At the PBEsol+DMFT at 600 K level, Na2MnGeO4 (Pc, #7) shows a magnetic-ion share of the DOS at whichever edge of that gap has the smaller share of 0.0 %.
According to the learned potential PET-OMATPES, at its own relaxed structure and not DFT's, GdPt2Pb (P6_3/mmc, #194) has an equilibrium volume predicted by a machine-learned interatomic potential of 21.47 A^3/atom, a MLFF formation energy at the MLFF-optimized geometry of -0.832 eV per atom and an energy above the hull after geometry optimization with a machine-learning force field alone of 51 meV per atom.